With DFT-PBE, we obtain for Sn₅SeTe₄ (space group C2/m) a formation enthalpy of -0.31 eV atom⁻¹.

With DFT (LDA), we obtain for LaAgOS (lanthanum silver oxysulfide) (space group P3m1) a formation enthalpy of -1.91 eV atom⁻¹.

With DFT-PBEsol, we obtain for SrCa6Si (space group P4/mmm) a formation enthalpy of -0.03 eV atom⁻¹.

Calculations on ErVC2 (space group R-3m) with DFT-PBEsol yield a formation enthalpy of -0.26 eV atom⁻¹.

With DFT-PBE, we obtain for NaKCl2 (space group P4/mmm) a formation enthalpy of -1.88 eV atom⁻¹.

With PBE+D3(BJ), we obtain for LiCaHSiO₄ (space group P2₁) (remark: doubtful: it includes the strain energy of another functional's geometry) a formation enthalpy of -2.57 eV atom⁻¹.

Calculations on MgCoF₄ (space group Cmmm) with DFT-PBEsol yield a formation enthalpy of -2.59 eV atom⁻¹.

Calculations on Sb₄Si₃O₁₂ (space group I4̄3d) with DFT-PBEsol yield a formation enthalpy of -2.03 eV atom⁻¹.

With MACE-MPA-0 (machine-learned potential), we obtain for NbGeC₂ (space group P3m1) a formation enthalpy of 0.22 eV atom⁻¹.

With DFT-r2SCAN, we obtain for KNa₄LiSb₂ (space group R3̄m) (remark: doubtful: it includes the strain energy of another functional's geometry) a formation enthalpy of -0.55 eV atom⁻¹.

With vdW-DF-C09, we obtain for CsVAs₂Te₇ (space group C2) (remark: doubtful: it includes the strain energy of another functional's geometry) a formation enthalpy of -0.02 eV atom⁻¹.

With DFT-PBEsol, we obtain for alpha-quartz silica (remark: doubtful) a formation enthalpy of -2.86 eV atom⁻¹. When SiO2 (P3121) is measured, the formation enthalpy is -910.9 kJ/mol (low quartz (α-quartz), 298 K).